DFT results

1. Tl4Ca5F2 (space group I4/mmm, no. 139): r2SCAN+rVV10, from the Fermi surface average plasma frequency 4.93 eV